Simulation summary

At the r2SCAN level, substitutional Zn on the Ga site (ZnGa) in LaPd<sub>2</sub>Ga [R-3m, no. 166] (1 out of 8) shows a substitution energy of 0.36 eV.
At the PBEsol+D3(BJ) level, substitutional K on the Bi site (KBi) in paraguanajuatite (Bi<sub>2</sub>Se<sub>3</sub>) (1 out of 14) (remark: doubtful: it includes the strain energy of another functional's geometry) shows a substitution energy of 0.20 eV.
At the PET-OMAD-S (machine-learned potential) level, substitutional Al on the Ga site (AlGa) in Ba<sub>2</sub>GaBi<sub>5</sub> [I4mm, no. 107] (1 out of 4) shows a substitution energy of 0.40 eV.
At the r2SCAN level, substitutional Cl on the O site (ClO) in fluorite UO<sub>2</sub> (1 out of 16) (remark: doubtful: the cells may be in different spin or electronic states, so their differences needn't come from the stated change) shows a substitution energy of 2.15 eV.
According to LDA, substitutional Re on the In site (ReIn) (site 2 of 2) in epsilon-InSe (1 out of 16) (remark: doubtful: it includes the strain energy of another functional's geometry) has a substitution energy of 4.31 eV.
At the HSE06 level, substitutional Ga on the Zn site (GaZn) in CaCu<sub>2</sub>Zn<sub>2</sub> [I4/mmm, no. 139] (1 out of 10) shows a substitution energy of -0.37 eV.
At the LDA level, substitutional Se on the S site (SeS) (next to 1 Cr and 2 Sb) in Sb<sub>2</sub>CrS<sub>6</sub> [P-1, no. 2] (1 out of 24) (remark: doubtful: it includes the strain energy of another functional's geometry) shows a substitution energy of 0.34 eV.
According to r2SCAN+SOC, substitutional Zr on the Y site (ZrY) in Mg<sub>2</sub>Y [I4<sub>1</sub>/amd, no. 141] (1 out of 8) (remark: doubtful: it includes the strain energy of another functional's geometry) has a substitution energy of 0.58 eV.